With r²SCAN+rVV10, we obtain for amorphous La59Hf41 oxide (remark: a learned potential made the glass) a dens. of 7.399 g/cm^3, a Young's modulus (Y) of 92.8 GPa, an avg. CN of cations of 6.48, an average bond distance of 2.340 Å and a formation energy relative to the pure elements of -3.74 eV per atom.